Simulation summary

Q: What does r²SCAN+rVV10 give for K3Pd3H7 (space group Pmmm)?
A: The range of the plasma energy ħω_p over all directions (highest minus lowest) is 5.72 eV.

Task: estimate the r²SCAN+rVV10 result for Hf2In3CCl2 (space group P-3m1).
Answer: range of the plasma energy ħω_p over all directions (highest minus lowest) 5.72 eV

Q: What does derived from a sum over the Fermi surface (r²SCAN on LDA's structure, without spin-orbit coupling) give for RhAu3Cd4 (space group P4/mmm)?
A: The range of the plasma energy ħω_p over all directions (highest minus lowest) is 2.09 eV.

Q: What does r²SCAN+rVV10 give for Tl2MgCl2 (space group P-3m1)?
A: The range of the plasma energy ħω_p over all directions (highest minus lowest) is 5.95 eV.

Task: estimate the r²SCAN+rVV10 result for SrTe2I (space group Cmcm).
Answer: range of the plasma energy ħω_p over all directions (highest minus lowest) 7.31 eV

Q: What does r²SCAN+rVV10 give for Re2Cu8Al5 (space group I4/mmm)?
A: The range of the plasma energy ħω_p over all directions (highest minus lowest) is 4.05 eV.

Q: What does r²SCAN+rVV10 give for Sr3Ni7Si4 (space group P63/mmc)?
A: The range of the plasma energy ħω_p over all directions (highest minus lowest) is 5.87 eV.

Task: estimate the r²SCAN+rVV10 result for Sr5In4N2 (space group Immm).
Answer: range of the plasma energy ħω_p over all directions (highest minus lowest) 4.64 eV

Task: estimate the r²SCAN+rVV10 result for Sr2Ag2Te (space group P-3m1).
Answer: range of the plasma energy ħω_p over all directions (highest minus lowest) 3.92 eV